Computed values

At the r2SCAN+rVV10//rev-vdW-DF2 level, the dissociation of adsorbed CH3C(C)CH2 into adsorbed CH3C(C)CH and H on Ni(111) (remark: not checked against measurements) shows a reaction energy (each species adsorbed separately) of 0.01 eV.
According to r2SCAN+rVV10//rev-vdW-DF2, iPr-amd* + HCOOH* → HiPr-amd* + HCOO* on the Cu(111) surface (HiPr-amd: N,N'-diisopropylacetamidine, iPr-amd: N,N'-diisopropylacetamidinate) (remark: not checked against measurements) has a reaction energy (each species adsorbed separately) of -0.57 eV.
According to RPBE//rev-vdW-DF2, the surface reaction MoO(ads) → Mo(ads) + O(ads) on Mo(321) (remark: this method puts whole depositions too far uphill) has a reaction energy (each species adsorbed separately) of 0.22 eV.
According to rev-vdW-DF2//r2SCAN+rVV10, the reaction [C6H15O3Si]* + Hf(OtBu)4 → OtBu* + [C6H15O3Si]Hf(OtBu)3* (Hf(OtBu)4 = tetrakis(tert-butoxo)hafnium) at a full inhibitor layer of trimethoxy(propyl)silane (bound by Si(nPr)(OMe)3 → SiC6H15O3* + ½ H2; 1.9 per nm²), less one molecule per cell, on bare Ru(0001) (1.57 nm² cell) (remark: not checked against measurements; other bonds change too) has a reaction energy (from the separated reactants to the adsorbed products) of -1.50 eV.
According to rev-vdW-DF2//r2SCAN+rVV10, the reaction O-H* + Hf(NMe2)4 → O-Hf(NMe2)3* + HNMe2 (Hf(NMe2)4 = tetrakis(dimethylamido)hafnium) at a full inhibitor layer of butylphosphonic acid (bound by BuPO3H2 + OH* → PC4H10O3* + H2O; 0.7 per nm²) on methylated a-SiO2 representing SiOCH, with surface densities of 2.8 nm⁻² for Si-CH3 and 1.4 nm⁻² for OH (lateral cell area: 1.45 nm²) (remark: not checked against measurements; one patch of a glass that a learned potential made; the slab may have a lower form) has a reaction energy (from the separated reactants to the adsorbed products) of -1.46 eV and a reaction energy (from the separated reactants to the separated products) of -0.83 eV.
At the r2SCAN+rVV10 level, the reaction Ru(cymene)(chd) → Ru(cymene)* + chd (Ru(cymene)(chd) = (1,3-cyclohexadiene)(p-cymene)ruthenium) on amorphous HfO2 with 6.7 OH per nm² (1.19 nm² cell) (remark: not checked against measurements; one patch of a glass that a learned potential made) shows a reaction energy (from the separated reactants to the adsorbed products) of 1.46 eV, a reaction energy (from the separated reactants to the separated products) of 2.00 eV, a reaction energy (from the separated reactants to the separated products, with the surface annealed) of 1.54 eV and a desorption energy of the gaseous product of 0.55 eV.
At the RPBE//rev-vdW-DF2 level, F atom transfer from adsorbed SiF3N(CH3)2 to the Si-terminated TaSi2(10-12) surface, leaving SiF2N(CH3)2* (remark: not checked against measurements) shows a reaction energy (each species adsorbed separately) of -0.60 eV.
At the optB88-vdW//r2SCAN+rVV10 level, the reaction [C4H7O2]* + MoCl5 → Cl* + [C4H7O2]MoCl4 at a full inhibitor layer of butanoic acid (bound by nPrCOOH + NH2* → C4H7O2* + NH3; 4.3 per nm²), less one molecule per cell, on a-Si3N4 slab terminated by NH2 (4.3 nm⁻²) and NH (4.3 nm⁻²) (lateral cell area: 1.16 nm²) (remark: not checked against measurements; its edge-sharing tetrahedra may be unusually reactive; one patch of a glass that a learned potential made; the slab has a lower form) shows a reaction energy (from the separated reactants to the adsorbed products) of -0.93 eV.
According to ωB97M-V//r2SCAN+rVV10, the etch step F2(g) → F (on a further H) + F (on a further Si), with the surface's Si-H parted, which frees HF (the first reaction of F2 near the Si-H end group's bond of (*Si)3SiH) on Si(111) covered by 1 ML H (one per top Si atom) (lateral cell area of 1.15 nm²) (remark: not checked against measurements) has a reaction energy (from the separated reactants to the product) of -6.83 eV.
At the HSE06-D3(BJ)//r2SCAN+rVV10 level, the reaction O-H* + Sn(tBu)(NMe2)3 → O-Sn(tBu)(NMe2)2* + HNMe2 (first ligand exchange) on hydroxylated β-Ga2O3(010) surface (5.8 terminal OH nm⁻², 5.8 bridging OH nm⁻²) (1.37 nm² slab cell) (remark: not checked against measurements; other bonds change too) shows a reaction energy (from the separated reactants to the separated products) of -1.41 eV and a reaction energy (from the separated reactants to the adsorbed products, before desorption) of -1.31 eV.
At the r2SCAN+rVV10//rev-vdW-DF2 level, I atom transfer from adsorbed SiBrI3 to the Si-terminated Mo3Si(110) surface, leaving SiBrI2* (remark: not checked against measurements) shows a reaction energy (each species adsorbed separately) of -0.56 eV.
According to r2SCAN+rVV10//rev-vdW-DF2, the reaction AlI* → Al* + I* on the Al/Ir-terminated IrAl(110) surface (remark: this method puts whole depositions too far uphill) has a reaction energy (each species adsorbed separately) of 0.24 eV.
At the optB88-vdW//r2SCAN+rVV10 level, the reaction O-H* + Mo(MeCp)(CO)2(NO) → O-Mo(CO)2(NO)* + MeCpH (Mo(MeCp)(CO)2(NO) = dicarbonyl(methylcyclopentadienyl)(nitrosyl)molybdenum) at a full inhibitor layer of acetylacetone (enol) (bound by Hacac + OH* → C5H7O2* + H2O; 3.6 per nm²) on a-Al2O3 with an OH site density of 7.2 sites/nm² (lateral cell area: 1.11 nm²) (remark: not checked against measurements; a surface atom is drawn up, over an unknown barrier; one patch of a glass that a learned potential made; the slab has a lower form) shows a reaction energy (from the separated reactants to the adsorbed products) of 1.52 eV and a reaction energy (from the separated reactants to the separated products) of 1.32 eV.
At the RPBE//rev-vdW-DF2 level, the reaction TiHF3* → TiF3* + H* on Al-terminated γ-TiAl(110) (remark: this method puts whole depositions too far uphill; may include the slab's own magnetism) shows a reaction energy (each species adsorbed separately) of 0.10 eV.
At the rev-vdW-DF2 level, the reaction CH2NH2* → CH2* + NH2* on N-terminated ε-TaN(10-11) (remark: not checked against measurements) shows a reaction energy (each species adsorbed separately) of -1.32 eV.
At the ωB97M-V//r2SCAN+rVV10 level, the reaction Ge-H* + SiHCl3 → Ge-Cl* + SiH2Cl2 on hydrogen-passivated Si0.5Ge0.5(100)-(2×1) surface with a single H on every dimer atom (lateral cell area: 1.22 nm²) (remark: not checked against measurements; one random arrangement of the alloy) shows a reaction energy (from the separated reactants to the adsorbed products) of -0.11 eV, a reaction energy (from the separated reactants to the separated products) of 0.18 eV and a desorption energy of the gaseous product of 0.29 eV.
At the r2SCAN on r2SCAN+rVV10 geometries level, the reaction Si-O + HCl → Si-Cl + H-O of one molecule with one Si-O bond in organosilicate glass (SiCOH) with CH3/Si = 2/3 (Si27C18O45H54 model) (single typical site: bond length 1.62 Å, Si under attack with 4 O neighbors, departing O with 2 Si neighbors and a bond angle of 139°) (remark: the same calculation in r2SCAN+rVV10 missed its lab check on reaction energies; the glass is a bond-switching model) shows a reaction energy (from the free gas and the empty glass, negative if favourable) of 0.58 eV.
At the RPBE//rev-vdW-DF2 level, CCHCHCHC* → CHCHCHC* + C* on Ir(111) (remark: not checked against measurements) shows a reaction energy (each species adsorbed separately) of 0.73 eV.
At the RPBE//rev-vdW-DF2 level, the dissociation of adsorbed NBN into adsorbed BN and N on Rh(211) (remark: not checked against measurements) shows a reaction energy (each species adsorbed separately) of -0.61 eV.
According to RPBE//rev-vdW-DF2, the surface reaction Al(C2H5)3I_ads → Al(C2H5)2I_ads + C2H5_ads on Al3Ti(110), Al termination (remark: this method puts whole depositions too far uphill) has a reaction energy (each species adsorbed separately) of -0.26 eV.
At the optB88-vdW//rev-vdW-DF2 level, SiCl3I* ⟶ SiCl3* + I* at the Si-terminated (011) facet of IrSi (lattice constants b < a < c) (remark: not checked against measurements) shows a reaction energy (each species adsorbed separately) of -1.66 eV.
At the RPBE//rev-vdW-DF2 level, the surface reaction Nb(CH3)3_ads → Nb(CH3)2_ads + CH3_ads on NbSi2(10-12), Si termination (remark: this method puts whole depositions too far uphill; the surface itself rearranges; a bond is so stretched that an adsorbate may be little more than its pieces) shows a reaction energy (each species adsorbed separately) of -0.80 eV.
According to RPBE//rev-vdW-DF2, the decomposition of adsorbed Al(Me-amd)Cl to adsorbed Al(Me-amd) and adsorbed Cl on RhAl(110) terminated by both Al and Rh (Me-amd: N,N'-dimethylacetamidinate) (remark: this method puts whole depositions too far uphill) has a reaction energy (each species adsorbed separately) of -0.19 eV.